DFT-PBEsol gives O diffusion in bulk Ru (remark: the same calculation in r2SCAN missed its lab check) an energy of substitutional O relative to the lowest-energy O configuration there of 0.32 eV and an interstitial O energy relative to the most stable O site there of 0.00 eV. DFT-r2SCAN gives O diffusion along the coincidence interface of Ir(111) with Al-terminated α-Al2O3(0001) (matched at 3:1 surface cells, rotated by 30°, Al2O3 strained by -1.1% and -1.1%) (remark: this method missed its lab check; an idealized interface; the cell's two interfaces act on each other across the thin layer) an energy of substitutional O relative to the lowest-energy O configuration there of 0.23 eV and an interstitial O energy relative to the most stable O site there of 0.00 eV. RPBE predicts that O diffusion along the coincidence interface of Ir(111) with bcc Ta(110) (matched at 6:5 surface cells, rotated by 19.5°, Ta strained by 0.8% and -1.3%) (remark: the same calculation in r2SCAN missed its lab check; an idealized interface; metastable, as the host can rebuild around the defect) has an energy of substitutional O relative to the lowest-energy O configuration there of 0.25 eV. rev-vdW-DF2 gives O diffusion along the coherent interface of Cu(111) with two sheets of h-BN (matched at 1:1 surface cells, rotated by 0°, BN strained by 0.7% and 0.7%) (remark: the same calculation in r2SCAN missed its lab check; an idealized interface) an energy of substitutional O relative to the lowest-energy O configuration there of 1.11 eV and an interstitial O energy relative to the most stable O site there of 0.00 eV. RPBE predicts that grain boundary diffusion of O in bcc W along the Σ3(111)[1-10] symmetric tilt boundary (remark: the same calculation in r2SCAN missed its lab check) has an energy of substitutional O relative to the lowest-energy O configuration there of 1.28 eV and an interstitial O energy relative to the most stable O site there of 0.00 eV. DFT-PBEsol predicts that diffusion of oxygen along a Σ7 (321)[-111] symmetrical tilt grain boundary in face-centered cubic gold (remark: the same calculation in r2SCAN missed its lab check) has an energy of substitutional O relative to the lowest-energy O configuration there of 0.14 eV and an interstitial O energy relative to the most stable O site there of 0.00 eV. RPBE predicts that O diffusion along the Σ7 (111) twist grain boundary in fcc Cu (remark: the same calculation in r2SCAN missed its lab check) has an energy of substitutional O relative to the lowest-energy O configuration there of 0.42 eV and an interstitial O energy relative to the most stable O site there of 0.00 eV. DFT-PBEsol predicts that O diffusion along the Σ11 (113)[1-10] symmetric tilt grain boundary in fcc Al (remark: the same calculation in r2SCAN missed its lab check) has an energy of substitutional O relative to the lowest-energy O configuration there of 0.68 eV and an interstitial O energy relative to the most stable O site there of 0.00 eV.